Formula	Symmetry	Case	Functional	Result
In4AlPSb4	R3m	-	SevenNet-l3i5 (machine-learned potential)	bulk modulus 41 GPa
LaTeO	I4/mmm	-	r2SCAN meta-GGA	calculated band gap 0.6 eV
Sc2Zn	I4/mmm	in the Hf2Zn lattice	r2SCAN meta-GGA	basal-plane ρ_e-ph at 300 K 87.22 μΩ-cm; c-axis ρ_e-ph at 300 K 59.09 μΩ-cm; λ_e-ph 0.425; electron mean free path λ (300 K) 2.637 nm
YHfZr2	P4/mmm	-	PET-OMat-S (machine-learned potential)	bulk modulus 69 GPa